Relaxed structures from a DFT study of these cases:
- an O vacancy with added H and F near the interface of amorphous HfO2 on amorphous SiO2
- an O vacancy near the interface of amorphous HfO2 on amorphous SiO2

They can include metastable forms and reference structures, such as a clean host or a free molecule. Learned potentials proposed many of the starting structures, and made any amorphous part.

A periodic cell (FHHf40O149Si35), relaxed in r2SCAN:
226
Lattice="11 0 0 0 11 0 0 0 24.3671" pbc="T T T"
O 7.053 3.65 0.117
Si 8.035 2.338 0.203
Hf 8.072 7.344 0.161
Hf 3.293 10.716 0.255
O 0.823 8.619 0.491
O 1.23 3.268 0.559
O 7.071 1.194 0.909
Hf 4.366 7.581 0.93
O 9.359 2.784 1.072
Hf 10.636 4.631 1.144
O 1.572 0.23 1.301
O 8.758 5.718 1.326
O 6.286 8.01 1.282
Hf 10.811 10.222 1.262
O 9.077 8.666 1.454
Hf 7.336 10.062 1.518
O 3.977 0.834 1.864
O 3.424 9.242 1.886
O 9.136 0.149 1.978
Hf 2.259 2.115 2.065
O 0.616 5.932 2.316
O 4.207 3.293 2.405
O 3.429 6.681 2.468
Hf 5.694 1.9 2.629
O 7.432 2.917 2.914
O 5.861 10.772 2.891
O 0.302 1.674 3.001
Hf 7.858 4.899 3.01
O 0.251 9.103 2.993
Hf 9.33 1.898 3.107
O 9.836 4.153 3.21
Hf 1.673 7.625 3.264
O 1.797 3.664 3.37
O 5.908 5.402 3.425
O 7.665 9.24 3.369
Hf 3.715 10.455 3.509
Hf 3.889 4.951 3.57
Hf 9.412 8.285 3.557
O 2.612 1.061 3.942
O 8.253 6.64 4.027
Hf 0.374 5.05 4.35
O 8.277 0.608 4.381
O 10.953 7.111 4.54
O 2.773 8.794 4.49
O 5.462 1.683 4.591
O 2.22 6.017 4.617
Hf 6.692 10.204 4.843
Hf 1.162 2.055 4.982
O 10.023 2.388 5.185
O 4.699 10.245 5.208
O 3.939 3.9 5.298
O 7.593 4.417 5.257
O 6.162 8.266 5.328
Hf 6.59 6.31 5.362
O 9.337 8.991 5.47
O 0.33 0.217 5.616
O 4.56 6.317 5.57
O 1.305 3.927 5.803
O 10.139 5.297 6.044
Hf 9.273 0.359 6.11
Hf 4.184 8.404 6.129
Hf 4.505 2.195 6.272
Hf 8.96 3.661 6.462
Hf 9.914 7.273 6.547
O 2.479 1.666 6.594
Hf 2.832 5.207 6.57
O 7.374 10.642 6.706
O 7.889 6.694 6.929
Hf 0.988 10.131 7.124
O 8.436 1.841 7.17
O 0.681 8.124 7.166
O 2.93 9.84 7.208
O 4.964 0.6 7.487
O 6.006 2.885 7.521
O 3.228 7.054 7.49
O 9.951 10.315 7.753
O 3.472 3.717 7.91
O 5.138 8.767 7.886
O 0.056 3.015 8.004
O 1.309 5.506 7.99
Hf 6.835 0.961 8.21
O 5.674 5.742 8.341
O 8.821 4.312 8.384
Hf 1.872 2.274 8.478
O 9.864 6.731 8.63
O 1.052 0.399 8.69
Hf 7.736 6.047 8.898
Hf 1.727 7.357 8.896
Hf 4.042 10.419 8.894
Hf 10.787 4.651 9.102
Hf 5.196 3.888 9.162
Hf 4.833 7.409 9.311
O 3.429 1.378 9.476
O 8.486 1.031 9.639
O 3.145 8.684 9.578
O 6.102 10.46 9.562
O 0.42 8.863 9.739
Hf 10.18 10.725 9.723
O 6.881 7.625 9.778
O 6.014 2.135 10.027
O 3.331 6.16 10.012
O 6.938 4.506 10.122
O 1.41 3.545 10.242
O 0.779 6.168 10.478
Hf 8.018 2.829 10.569
O 8.995 9.224 10.606
F 8.864 6.119 10.726
O 9.86 3.632 10.775
Hf 10.298 7.625 10.79
O 4.034 3.767 10.916
Hf 6.999 9.371 10.955
O 10.91 0.872 11.098
O 5.078 8.37 11.272
O 3.897 10.676 11.258
Hf 4.197 1.754 11.379
Hf 2.497 5.062 11.426
Hf 0.278 2.619 11.822
Si 4.133 9.362 12.16
O 7.302 10.859 12.189
O 2.39 2.01 12.337
O 7.904 2.389 12.444
O 0.018 7.911 12.571
H 9.007 6.446 12.688
O 5.442 1.63 12.882
O 0.865 4.396 12.936
O 2.865 8.725 12.943
Si 6.988 1.182 13.048
O 3.367 5.848 13.038
O 7.24 8.173 13.078
O 5.147 9.77 13.396
O 0.294 1.914 13.716
Si 1.832 1.489 13.814
Si 8.339 7.151 13.758
O 2.032 10.918 13.939
Si 10.958 7.704 14.168
Si 6.053 8.683 14.159
O 9.498 4.242 14.269
Si 2.315 9.403 14.327
Si 0.112 4.625 14.39
Si 4.226 6.024 14.381
O 5.217 7.331 14.37
O 7.367 0.914 14.595
O 5.026 4.623 14.632
O 0.295 6.211 14.64
O 9.416 8.01 14.608
O 7.612 6.042 14.671
O 2.738 2.224 14.904
O 0.974 8.718 14.874
Si 8.342 4.731 15.316
O 6.914 9.394 15.338
O 3.379 9.336 15.545
O 7.146 3.749 15.818
O 0.625 3.919 15.752
O 3.389 6.274 15.767
Si 7.574 10.857 15.772
Si 5.529 3.903 16.004
O 4.853 2.459 16.321
O 9.123 10.912 16.272
Si 3.297 2.024 16.403
O 9.203 5.193 16.591
O 0.193 1.496 16.816
O 2.986 0.527 16.903
Si 3.31 9.962 17.039
O 6.765 0.312 17.087
Si 0.785 3.009 17.075
O 5.012 4.834 17.247
Si 4.139 6.21 17.21
O 2.384 2.959 17.365
O 5.24 7.382 17.424
Si 9.923 0.698 17.453
O 4.704 9.893 17.774
O 2.331 9.071 17.964
Si 8.891 5.691 18.084
O 7.563 6.553 18.089
Si 6.124 10.397 18.232
O 9.069 1.851 18.254
O 0.055 3.539 18.432
O 3.048 6.48 18.372
Si 6.402 7.528 18.544
O 6.973 9.046 18.534
O 10.13 6.59 18.555
O 10.337 10.62 18.595
O 8.637 4.384 18.994
Si 9.631 3.122 19.109
Si 2.572 7.889 19.059
O 5.964 0.269 19.559
O 1.182 7.631 19.769
Si 10.643 7.257 19.92
O 5.892 7.099 20.025
Si 9.891 10.232 20.108
O 3.635 8.365 20.204
O 9.843 8.626 20.258
O 8.427 10.804 20.462
Si 7.017 0.533 20.734
O 9.7 2.814 20.713
O 7.2 2.123 20.846
O 10.446 6.167 21.107
Si 4.737 7.543 21.078
O 10.962 10.897 21.129
Si 8.386 2.846 21.671
O 3.974 6.261 21.708
O 7.871 4.321 22.076
O 6.356 10.983 22.088
O 5.453 8.489 22.207
O 1.075 7.476 22.549
Si 0.46 0.301 22.603
O 1.012 1.842 22.603
O 5.244 4.205 22.684
Si 10.697 6.561 22.661
O 2.639 4.081 22.776
Si 3.915 5.123 22.881
O 1.762 10.248 22.939
Si 6.145 9.712 23.03
O 8.575 2.016 23.064
Si 6.721 4.613 23.193
O 9.473 7.442 23.183
Si 1.992 2.783 23.515
Si 1.645 8.624 23.492
O 6.778 6.15 23.602
O 10.862 5.316 23.681
O 3.225 8.567 23.841
O 7.518 9.323 23.811
O 10.444 10.947 23.778
O 3.095 1.76 24.129
O 3.962 5.9 24.292
O 5.238 10.21 24.291

A periodic cell (FHHf40O149Si35), relaxed in r2SCAN:
226
Lattice="11 0 0 0 11 0 0 0 24.3671" pbc="T T T"
O 7.047 3.649 0.104
Si 8.032 2.341 0.194
Hf 8.058 7.34 0.161
Hf 3.271 10.716 0.258
O 0.797 8.614 0.478
O 1.21 3.271 0.562
O 7.071 1.196 0.908
Hf 4.35 7.585 0.931
O 9.35 2.788 1.072
Hf 10.62 4.643 1.144
O 1.552 0.23 1.305
O 8.741 5.723 1.344
O 6.271 8.004 1.287
Hf 10.796 10.213 1.258
O 9.066 8.66 1.462
Hf 7.333 10.062 1.532
O 3.964 0.835 1.867
O 3.402 9.241 1.893
O 9.13 0.149 1.987
Hf 2.243 2.116 2.071
O 0.605 5.935 2.326
O 4.201 3.297 2.409
O 3.426 6.682 2.475
Hf 5.688 1.902 2.629
O 7.423 2.924 2.921
O 5.857 10.775 2.897
O 0.293 1.681 3.015
Hf 7.851 4.905 3.039
O 0.243 9.094 2.993
Hf 9.322 1.904 3.114
O 9.83 4.156 3.218
Hf 1.673 7.624 3.274
O 1.791 3.663 3.383
O 7.663 9.24 3.385
O 5.904 5.406 3.459
Hf 3.709 10.457 3.514
Hf 3.887 4.951 3.58
Hf 9.408 8.279 3.57
O 2.6 1.059 3.945
O 8.251 6.64 4.066
O 8.278 0.611 4.391
Hf 0.369 5.049 4.363
O 2.767 8.796 4.502
O 5.452 1.689 4.592
O 2.217 6.019 4.624
O 10.946 7.109 4.563
Hf 6.69 10.205 4.859
Hf 1.159 2.06 4.995
O 10.018 2.401 5.203
O 4.697 10.243 5.211
O 3.937 3.912 5.31
O 7.599 4.418 5.284
Hf 6.59 6.308 5.412
O 6.17 8.266 5.357
O 9.343 8.98 5.488
O 0.33 0.223 5.635
O 4.557 6.327 5.599
O 1.304 3.935 5.816
Hf 9.271 0.374 6.122
O 10.145 5.301 6.078
Hf 4.179 8.41 6.14
Hf 4.513 2.207 6.279
Hf 8.962 3.671 6.501
O 2.489 1.68 6.598
Hf 2.827 5.223 6.586
Hf 9.905 7.273 6.567
O 7.38 10.649 6.715
O 7.904 6.684 6.979
Hf 0.974 10.126 7.143
O 8.432 1.849 7.184
O 0.651 8.116 7.217
O 2.918 9.842 7.218
O 4.978 0.604 7.486
O 6.004 2.902 7.529
O 3.22 7.071 7.508
O 9.947 10.331 7.768
O 3.469 3.74 7.921
O 5.133 8.796 7.893
O 0.054 3.015 8.01
O 1.305 5.523 8.012
Hf 6.839 0.973 8.231
O 5.688 5.754 8.349
O 8.813 4.292 8.446
Hf 1.878 2.277 8.482
O 1.067 0.402 8.699
O 9.834 6.696 8.738
Hf 1.734 7.368 8.943
Hf 4.044 10.432 8.891
Hf 7.736 6.058 8.978
Hf 10.809 4.642 9.125
Hf 5.191 3.903 9.171
Hf 4.844 7.423 9.31
O 3.458 1.41 9.453
O 8.498 1.059 9.65
O 3.156 8.693 9.604
O 6.117 10.478 9.595
Hf 10.182 10.732 9.739
O 6.88 7.676 9.757
O 0.421 8.876 9.773
O 6.035 2.158 10.019
O 3.346 6.167 10.02
O 6.918 4.536 10.159
O 1.414 3.542 10.25
Hf 8.044 2.876 10.548
O 0.79 6.179 10.513
O 8.985 9.254 10.604
O 9.881 3.693 10.823
Hf 10.245 7.612 10.781
O 4.033 3.767 10.931
F 8.716 6.266 10.955
Hf 7.002 9.393 10.998
O 10.912 0.887 11.107
O 3.883 10.677 11.198
O 5.097 8.361 11.276
Hf 4.209 1.755 11.37
Hf 2.507 5.069 11.442
Hf 0.285 2.621 11.847
Si 4.099 9.357 12.098
O 2.401 1.938 12.319
O 7.325 10.873 12.253
O 7.924 2.421 12.417
O 10.753 7.742 12.634
O 5.458 1.655 12.865
O 2.822 8.714 12.861
O 0.987 4.338 12.974
O 3.356 5.884 13.045
Si 7.009 1.235 13.053
O 7.287 8.235 13.293
O 5.082 9.822 13.332
O 0.33 1.889 13.729
Si 1.858 1.437 13.804
O 2.002 10.864 13.963
O 8 5.768 14.051
Si 10.891 7.579 14.222
Si 5.981 8.8 14.184
O 9.684 3.916 14.348
Si 2.297 9.336 14.283
Si 0.227 4.497 14.437
Si 4.225 6.071 14.378
O 5.154 7.418 14.353
Si 8.032 7.321 14.481
O 7.377 1.085 14.623
O 5.082 4.697 14.593
O 0.261 6.093 14.665
O 9.452 7.968 14.845
O 0.987 8.593 14.803
O 2.779 2.19 14.873
Si 8.453 4.623 15.125
O 6.716 9.66 15.356
O 3.377 9.264 15.492
O 7.192 3.772 15.701
H 7.226 7.408 15.689
Si 7.529 0.023 15.805
O 0.777 3.895 15.831
O 3.413 6.261 15.788
Si 5.583 3.921 15.934
O 4.919 2.465 16.226
O 9.1 10.965 16.252
Si 3.378 1.986 16.356
O 9.111 5.354 16.416
O 3.07 0.479 16.82
O 0.259 1.447 16.834
Si 3.361 9.911 16.978
Si 0.893 2.938 17.123
O 6.801 0.436 17.186
O 5.075 4.813 17.212
Si 4.186 6.182 17.218
Si 9.955 0.677 17.442
O 2.494 2.867 17.393
O 5.286 7.355 17.437
O 4.77 9.864 17.685
O 2.391 9.038 17.93
Si 8.918 5.702 17.975
O 7.608 6.56 18.183
Si 6.145 10.408 18.231
O 9.132 1.83 18.26
O 3.103 6.449 18.391
O 0.155 3.478 18.471
O 10.186 6.549 18.484
O 7.015 9.06 18.495
Si 6.436 7.545 18.566
O 10.337 10.572 18.57
O 8.704 4.351 18.824
Si 2.599 7.866 19.044
Si 9.69 3.113 19.087
O 5.919 0.191 19.608
O 1.195 7.612 19.728
Si 10.656 7.223 19.868
O 5.907 7.149 20.048
Si 9.882 10.196 20.085
O 3.631 8.369 20.206
O 9.847 8.588 20.214
O 8.414 10.763 20.438
Si 7.013 0.502 20.738
O 9.688 2.864 20.7
O 7.21 2.093 20.811
O 10.449 6.153 21.075
Si 4.733 7.559 21.09
O 10.934 10.878 21.121
Si 8.367 2.849 21.647
O 3.975 6.268 21.711
O 7.824 4.317 22.043
O 6.381 10.996 22.123
O 5.433 8.507 22.228
O 1.049 7.483 22.531
Si 0.436 0.296 22.594
O 0.99 1.839 22.599
Si 10.674 6.56 22.635
O 5.216 4.201 22.694
O 2.616 4.085 22.778
Si 3.893 5.128 22.883
O 1.741 10.249 22.933
O 8.57 2.032 23.049
Si 6.135 9.722 23.051
Si 6.699 4.61 23.186
O 9.439 7.429 23.155
Si 1.968 2.783 23.514
Si 1.623 8.625 23.482
O 6.765 6.146 23.601
O 10.839 5.327 23.676
O 3.202 8.571 23.843
O 7.506 9.322 23.831
O 10.425 10.945 23.775
O 3.071 1.76 24.13
O 3.937 5.907 24.293
O 5.22 10.215 24.306

A periodic cell (FHHf40O149Si35), relaxed in r2SCAN:
226
Lattice="11 0 0 0 11 0 0 0 24.3671" pbc="T T T"
O 7.057 3.653 0.111
Si 8.036 2.338 0.194
Hf 8.077 7.341 0.158
Hf 3.291 10.713 0.253
O 0.814 8.623 0.476
O 1.236 3.261 0.556
O 7.072 1.192 0.898
Hf 4.369 7.584 0.932
O 9.363 2.78 1.059
Hf 10.645 4.63 1.136
O 1.575 0.233 1.289
O 8.768 5.714 1.309
O 6.292 8.006 1.284
Hf 10.814 10.227 1.254
O 9.082 8.668 1.447
Hf 7.337 10.062 1.514
O 3.982 0.828 1.859
O 3.415 9.237 1.892
O 9.138 0.151 1.976
Hf 2.267 2.112 2.062
O 0.631 5.929 2.303
O 4.209 3.289 2.402
O 3.442 6.682 2.472
Hf 5.699 1.901 2.628
O 7.439 2.913 2.9
O 5.869 10.777 2.893
O 0.312 1.678 2.993
Hf 7.862 4.897 2.992
O 0.264 9.115 2.981
Hf 9.339 1.899 3.099
O 9.844 4.153 3.197
Hf 1.69 7.637 3.263
O 1.809 3.662 3.372
O 5.91 5.4 3.407
O 7.674 9.248 3.365
Hf 9.424 8.294 3.544
Hf 3.727 10.453 3.515
Hf 3.891 4.947 3.572
O 2.622 1.059 3.938
O 8.263 6.646 3.996
Hf 0.384 5.062 4.337
O 8.29 0.618 4.386
O 10.972 7.127 4.517
O 2.785 8.795 4.5
O 5.47 1.693 4.593
O 2.232 6.019 4.617
Hf 6.709 10.21 4.845
Hf 1.176 2.067 4.975
O 10.037 2.393 5.175
O 7.596 4.418 5.225
O 4.716 10.245 5.21
O 3.939 3.903 5.304
Hf 6.601 6.32 5.335
O 6.176 8.275 5.324
O 9.343 9.006 5.459
O 0.343 0.23 5.602
O 4.579 6.316 5.585
O 1.3 3.934 5.804
O 10.136 5.318 6.006
Hf 9.293 0.377 6.115
Hf 4.205 8.399 6.146
Hf 4.52 2.203 6.278
Hf 8.969 3.676 6.425
Hf 9.918 7.298 6.531
O 2.494 1.67 6.592
Hf 2.825 5.212 6.583
O 7.398 10.646 6.712
O 7.879 6.686 6.904
Hf 1.024 10.139 7.098
O 8.451 1.86 7.175
O 0.704 8.144 7.151
O 2.967 9.839 7.198
O 4.984 0.602 7.486
O 6.021 2.888 7.534
O 3.223 7.052 7.497
O 9.992 10.338 7.752
O 3.484 3.729 7.923
O 5.164 8.738 7.911
O 0.076 2.989 8.036
O 1.279 5.516 7.986
Hf 6.858 0.958 8.209
O 8.87 4.355 8.322
O 5.674 5.748 8.408
Hf 1.889 2.267 8.481
O 9.829 6.873 8.576
O 1.122 0.359 8.7
Hf 7.78 6.041 8.885
Hf 1.72 7.364 8.909
Hf 4.044 10.429 8.893
Hf 10.777 4.636 9.13
Hf 5.227 3.887 9.176
Hf 4.85 7.412 9.357
O 3.462 1.395 9.479
O 3.151 8.698 9.58
O 6.106 10.453 9.555
O 8.486 0.986 9.658
Hf 10.229 10.664 9.734
O 0.391 8.816 9.767
O 6.942 7.568 9.89
O 3.311 6.197 10.042
O 6.022 2.124 10.055
O 7.014 4.473 10.114
O 1.424 3.536 10.257
H 9.12 5.855 10.368
O 0.752 6.134 10.451
Hf 8.016 2.765 10.617
O 9 9.219 10.646
Hf 10.198 7.521 10.734
O 9.858 3.565 10.78
O 4.048 3.79 10.923
Hf 7.009 9.396 10.955
O 10.938 0.839 11.098
O 5.087 8.404 11.297
O 3.899 10.698 11.264
Hf 4.204 1.771 11.385
Hf 2.489 5.064 11.432
Hf 0.296 2.589 11.817
Si 4.118 9.387 12.17
O 7.246 10.862 12.228
O 2.399 2.008 12.344
F 8.788 6.536 12.352
O 7.89 2.377 12.501
O 0.045 7.803 12.491
O 5.414 1.654 12.92
O 0.871 4.379 12.931
O 2.84 8.73 12.921
Si 6.95 1.186 13.094
O 3.354 5.851 13.056
O 7.159 8.234 13.115
O 5.075 9.802 13.454
O 0.302 1.907 13.721
Si 8.236 7.187 13.717
Si 1.843 1.493 13.822
O 2.047 10.925 13.958
Si 10.969 7.651 14.079
Si 5.982 8.721 14.213
O 9.507 4.224 14.258
Si 2.282 9.395 14.309
Si 0.122 4.602 14.386
Si 4.204 6.024 14.405
O 5.19 7.341 14.417
O 7.601 5.991 14.549
O 9.406 7.947 14.483
O 7.319 0.918 14.642
O 5.021 4.632 14.649
O 0.304 6.189 14.639
O 0.917 8.718 14.802
O 2.746 2.242 14.905
Si 8.343 4.727 15.283
O 6.875 9.405 15.387
O 3.319 9.29 15.549
O 7.146 3.766 15.821
O 0.621 3.903 15.756
O 3.364 6.254 15.791
Si 7.559 10.863 15.813
Si 5.527 3.906 16.016
O 4.861 2.455 16.329
O 9.123 10.905 16.264
Si 3.303 2.021 16.402
O 9.181 5.265 16.542
O 0.2 1.479 16.822
O 2.981 0.518 16.877
Si 3.295 9.952 17.026
Si 0.79 2.994 17.078
O 6.799 0.321 17.154
Si 4.118 6.197 17.232
O 5.004 4.827 17.265
O 2.389 2.947 17.371
O 5.216 7.372 17.447
Si 9.922 0.688 17.451
O 4.714 9.895 17.712
O 2.334 9.08 17.984
Si 8.884 5.708 18.056
O 7.551 6.562 18.086
O 9.069 1.849 18.238
Si 6.106 10.39 18.256
O 0.055 3.535 18.426
O 3.025 6.473 18.392
O 10.124 6.597 18.546
Si 6.383 7.517 18.563
O 6.944 9.037 18.57
O 10.319 10.609 18.594
O 8.632 4.383 18.939
Si 9.624 3.124 19.09
Si 2.563 7.89 19.072
O 5.909 0.244 19.591
O 1.165 7.652 19.774
Si 10.629 7.261 19.918
O 5.882 7.071 20.041
Si 9.866 10.229 20.109
O 3.636 8.363 20.209
O 9.818 8.623 20.259
O 8.398 10.802 20.449
Si 6.99 0.529 20.742
O 9.677 2.826 20.694
O 7.18 2.12 20.833
O 10.441 6.165 21.099
Si 4.731 7.537 21.089
O 10.936 10.9 21.126
Si 8.366 2.848 21.656
O 3.958 6.264 21.72
O 7.853 4.323 22.059
O 6.351 10.992 22.111
O 5.453 8.492 22.206
O 1.079 7.469 22.543
Si 0.453 0.301 22.596
O 1.012 1.841 22.593
O 5.236 4.207 22.688
Si 10.7 6.555 22.654
O 2.635 4.08 22.777
Si 3.907 5.123 22.89
O 1.754 10.245 22.923
O 8.565 2.02 23.048
Si 6.144 9.709 23.038
Si 6.715 4.617 23.19
O 9.476 7.435 23.178
Si 1.993 2.776 23.509
Si 1.642 8.624 23.482
O 6.776 6.154 23.597
O 10.868 5.307 23.668
O 3.221 8.569 23.84
O 7.522 9.319 23.807
O 10.439 10.956 23.773
O 3.101 1.753 24.114
O 3.958 5.901 24.3
O 5.241 10.191 24.307

A periodic cell (FHHf40O149Si35, charge +2), relaxed in r2SCAN:
226
Lattice="11 0 0 0 11 0 0 0 24.3671" pbc="T T T"
O 7.046 3.711 0.103
Hf 8.042 7.371 0.127
Si 8.002 2.393 0.195
Hf 3.302 10.759 0.226
O 0.826 8.69 0.533
O 1.208 3.285 0.564
O 7.037 1.271 0.945
Hf 4.353 7.601 0.895
O 9.322 2.824 1.085
Hf 10.623 4.633 1.139
O 6.262 8.028 1.232
O 1.611 0.268 1.29
Hf 10.811 10.336 1.286
O 9.063 8.739 1.373
O 8.735 5.863 1.488
Hf 7.276 10.1 1.463
O 3.986 0.889 1.868
O 3.402 9.264 1.884
O 9.063 0.161 1.968
Hf 2.243 2.123 2.054
O 0.675 5.901 2.281
O 4.207 3.375 2.503
O 3.469 6.705 2.481
Hf 5.681 1.957 2.676
O 5.835 10.789 2.914
O 0.221 1.551 2.962
O 7.399 3.025 2.98
O 0.215 9.141 2.968
Hf 9.265 1.902 3.082
O 9.839 4.155 3.231
Hf 7.916 4.984 3.171
Hf 1.653 7.659 3.174
O 7.568 9.154 3.281
O 1.637 3.551 3.412
Hf 9.355 8.29 3.373
Hf 3.723 10.472 3.481
O 5.987 5.489 3.626
Hf 3.998 5.069 3.651
O 2.578 1.04 3.934
O 8.18 0.608 4.344
Hf 0.41 5.025 4.314
O 8.356 6.674 4.327
O 10.938 7.128 4.391
O 2.734 8.781 4.477
O 5.393 1.679 4.624
O 2.21 6.008 4.619
Hf 6.68 10.112 4.814
Hf 1.122 2.01 4.949
O 9.989 2.332 5.178
O 4.683 10.182 5.208
O 3.89 3.874 5.337
O 9.287 9.113 5.28
O 7.644 4.43 5.449
O 6.154 8.176 5.393
O 4.495 6.286 5.549
O 0.274 0.184 5.611
Hf 6.559 6.223 5.649
O 1.267 3.883 5.836
O 10.189 5.32 6.016
Hf 9.194 0.369 6.05
Hf 4.135 8.357 6.053
Hf 9.826 7.329 6.169
Hf 4.453 2.163 6.298
Hf 9.094 3.637 6.536
O 2.42 1.607 6.615
Hf 2.764 5.132 6.563
O 7.304 10.657 6.68
O 8.072 6.823 7.081
Hf 0.833 10.116 7.138
O 8.384 1.848 7.175
O 0.437 8.062 7.157
O 2.747 9.615 7.38
O 4.879 0.536 7.537
O 3.264 6.966 7.497
O 5.904 2.85 7.58
O 9.831 10.296 7.731
O 5.115 8.758 7.811
O 3.405 3.675 7.961
O 1.236 5.568 8.041
O 5.843 5.724 8.011
O 0.031 3.048 8.055
Hf 6.772 0.961 8.197
O 8.845 4.3 8.448
Hf 1.845 2.231 8.484
O 0.884 0.44 8.648
Hf 1.724 7.458 8.729
Hf 7.782 6.006 8.924
Hf 4.027 10.304 8.917
Hf 4.892 7.287 9.127
Hf 5.115 3.948 9.233
Hf 10.837 4.634 9.25
O 3.301 1.209 9.531
O 9.69 6.457 9.549
O 8.421 1.058 9.649
O 6.103 10.359 9.585
O 3.273 8.451 9.665
O 0.481 8.958 9.665
Hf 10.112 10.813 9.69
O 3.865 5.747 9.946
O 6.822 7.51 9.908
O 5.961 2.153 10.044
O 6.89 4.576 10.164
O 1.397 3.576 10.297
O 1.144 6.362 10.511
Hf 7.973 2.854 10.58
O 9.065 9.232 10.638
O 9.82 3.694 10.901
Hf 10.544 7.741 10.89
O 3.989 3.597 11.021
Hf 7.099 9.345 10.959
O 10.844 0.92 11.102
O 3.968 10.496 11.274
Hf 4.163 1.633 11.4
Hf 2.62 5.061 11.434
O 4.986 8.15 11.533
Hf 0.277 2.627 11.889
H 5.042 7.31 12.023
F 8.954 6.617 12.164
O 7.279 10.82 12.199
O 2.355 1.82 12.364
O 7.833 2.37 12.433
Si 4.096 9.332 12.353
O 0.208 7.949 12.692
O 5.399 1.532 12.912
O 1.047 4.377 12.964
O 3.571 5.941 12.969
O 7.243 8.195 13.049
Si 6.957 1.149 13.067
O 2.827 8.731 13.117
O 5.162 9.762 13.513
Si 8.328 7.106 13.59
O 0.299 1.978 13.782
Si 1.809 1.439 13.885
O 1.831 10.865 14.098
O 9.631 4.167 14.24
Si 6.128 8.702 14.241
O 7.679 5.839 14.28
Si 0.026 7.623 14.255
Si 0.24 4.549 14.42
Si 4.316 6.021 14.404
O 5.345 7.312 14.42
O 9.42 7.824 14.495
Si 2.233 9.386 14.505
O 7.397 0.896 14.595
O 5.073 4.603 14.622
O 0.398 6.136 14.667
O 2.79 2.155 14.921
O 0.937 8.638 15.086
Si 8.415 4.689 15.205
O 7.049 9.382 15.363
O 3.377 9.354 15.63
O 7.214 3.754 15.774
O 0.702 3.886 15.807
O 3.446 6.284 15.752
Si 7.656 10.877 15.8
Si 5.596 3.896 16.002
O 4.931 2.45 16.304
O 9.208 10.947 16.259
Si 3.375 2.02 16.427
O 9.175 5.358 16.45
O 0.304 1.469 16.872
O 3.067 0.549 16.986
O 6.824 0.305 17.101
Si 0.883 2.986 17.137
Si 3.345 9.981 17.127
O 5.066 4.838 17.227
Si 4.185 6.215 17.216
O 2.487 2.979 17.383
O 5.29 7.38 17.427
Si 10.006 0.689 17.478
O 4.765 9.861 17.791
Si 8.923 5.717 18.005
O 2.341 9.107 18.028
O 7.59 6.559 18.112
Si 6.175 10.393 18.25
O 9.148 1.841 18.262
O 3.078 6.498 18.355
O 0.137 3.529 18.472
O 10.17 6.582 18.519
Si 6.437 7.537 18.568
O 7.028 9.048 18.552
O 10.36 10.584 18.605
O 8.687 4.367 18.848
Si 9.684 3.132 19.1
Si 2.586 7.886 19.079
O 5.982 0.28 19.557
O 1.203 7.592 19.785
Si 10.657 7.239 19.905
O 5.909 7.119 20.044
Si 9.894 10.213 20.117
O 3.647 8.378 20.213
O 9.859 8.607 20.254
O 8.431 10.792 20.471
Si 7.032 0.548 20.733
O 9.704 2.879 20.711
O 7.223 2.136 20.822
O 10.45 6.159 21.102
Si 4.743 7.558 21.085
O 10.95 10.899 21.142
Si 8.382 2.882 21.657
O 3.969 6.283 21.709
O 7.843 4.353 22.043
O 6.344 0.023 22.087
O 5.436 8.516 22.222
Si 0.45 0.335 22.602
O 1.006 1.874 22.593
O 1.049 7.495 22.595
O 5.217 4.218 22.679
Si 10.669 6.58 22.652
O 2.607 4.12 22.777
Si 3.895 5.144 22.873
Si 6.135 9.746 23.015
O 1.75 10.284 22.951
O 8.557 2.061 23.065
Si 6.697 4.641 23.163
O 9.441 7.464 23.153
Si 1.977 2.815 23.506
Si 1.621 8.663 23.514
O 6.763 6.178 23.573
O 10.786 5.338 23.696
O 10.444 0.014 23.797
O 3.212 8.613 23.836
O 7.51 9.355 23.788
O 3.089 1.805 24.131
O 3.941 5.92 24.287
O 5.261 10.251 24.311
